Task: estimate the r2SCAN+rVV10 on rescaled rev-vdW-DF2 geometries result for F at a subsurface interstitial site of Al-terminated RuAl(100) (most favorable subsurface site in the 2.15–4.3 Å depth range for the most weakly adsorbed atom at a coverage of 9.8 F atoms per nm² (7 per supercell), the rest left on the surface) (remark: the same calculation in rev-vdW-DF2 missed its lab check on pure metals).
Answer: energy relative to the F adatom 5.12 eV

Q: What does BEEF-vdW on rescaled rev-vdW-DF2 geometries give for subsurface interstitial F under the Si-terminated tetragonal MoSi2(112) surface (the most weakly bound atom of an adsorbed layer of 9.7 F atoms/nm² (8 per cell), with the others left on the surface, most stable site 2.15 to 4.3 Å deep) (remark: the same calculation in rev-vdW-DF2 missed its lab check on pure metals; a whole plane shifted sideways, so it may depend on the slab's size)?
A: The energy relative to the F adatom is 6.10 eV.

Task: estimate the RPBE on rescaled rev-vdW-DF2 geometries result for F at a subsurface interstitial site of Si-terminated TaSi2(10-12) (9.8 F/nm² adlayer (10 per cell), weakest-bound atom placed in its most stable position at most 2.15 Å beneath the surface, all others adsorbed) (remark: the same calculation in rev-vdW-DF2 missed its lab check on pure metals; the layer reconstructs the surface, and other reconstructions may be lower; metastable, as a structure with a displaced host atom lies over 1 eV lower; reference state: metastable, as a structure with a displaced host atom lies lower).
Answer: energy relative to the F adatom 3.09 eV

Task: estimate the BEEF-vdW on rescaled rev-vdW-DF2 geometries result for interstitial F in the subsurface of Si-terminated tetragonal WSi2(112) (most favorable subsurface site in the 2.15–4.3 Å depth range for the most weakly adsorbed atom at a coverage of 4.8 F atoms per nm² (4 per supercell), the rest left on the surface) (remark: the same calculation in rev-vdW-DF2 missed its lab check on pure metals; metastable, as a structure with a displaced host atom lies lower).
Answer: energy relative to the F adatom 6.21 eV